DFT (r2SCAN) run on TiPd₁₄Sn (P4/mmm, tetragonal), neutral vacant Pd site (site 4 of 5), 32 atoms per supercell finished: DOS within ~0.4 eV of E_F = 0.902 states/eV per atom
DFT (PBEsol) run on manganese monoboride (I4₁/amd, tetragonal) finished: DOS within ~0.4 eV of E_F = 0.745 states/eV per atom, near-E_F spin polarization = 25.84 %, largest atomic spin magnetic moment = 1.546 Bohr magnetons